crystal, space group, functional, formation energy per atom [eV atom⁻¹]
Ag3VO4, I-42m, DFT-r2SCAN, -1.2